Simulation summary

Q: What does PET-OMat-S (machine-learned potential) give for an isolated sheet of ordered SnS1.5Te0.5 [No. 12] (1 monolayer) (remark: doubtful: it includes the strain energy of another functional's geometry)?
A: The formation energy is -0.28 eV per atom.

Task: estimate the vdW-DF2 result for ordered Hf0.5Zr0.25Ti0.25PdGe2 [No. 107] (remark: doubtful: it includes the strain energy of another functional's geometry).
Answer: formation energy -0.20 eV per atom